monoclinic Fe2Pt8Au (C2/m, no. 12)
functional: r²SCAN
plasma frequency: 3.90 eV
rms Fermi velocity: 3.63 ×10⁵ m/s
resistivity times mean free path: 14.0 ×10⁻¹⁶ Ω m²
lowest plasma frequency: 3.70 eV
highest plasma frequency: 4.05 eV
resistivity times mean free path along best axis: 12.6 ×10⁻¹⁶ Ω m²

RhSbTe (P21/c)
functional: r²SCAN
states at the Fermi level per eV per atom of its element (Rh 4d): 0.12
states at the Fermi level per eV per atom of its element (Sb 5s): 0.025
states at the Fermi level per eV per atom of its element (Sb 5p): 0.069
states at the Fermi level per eV per atom of its element (Te 5s): 0.014
states at the Fermi level per eV per atom of its element (Te 5p): 0.083

tetragonal Hf2NiRhCu2Al2 (P-4m2, no. 115)
functional: r²SCAN
states at the Fermi level per eV per atom of its element (Hf 5d): 0.90
states at the Fermi level per eV per atom of its element (Ni 3d): 0.50
states at the Fermi level per eV per atom of its element (Rh 4d): 0.50
states at the Fermi level per eV per atom of its element (Cu 3d): 0.22
states at the Fermi level per eV per atom of its element (Al 3p): 0.36

monoclinic RbTl2PaSe4 (P2/m, no. 10)
functional: r2SCAN + spin-orbit coupling
valence spin splitting: 0.00 meV
valence spin splitting coefficient α: 0.00 eV Å
conduction spin splitting: 0.00 meV
conduction spin splitting coefficient α: 0.00 eV Å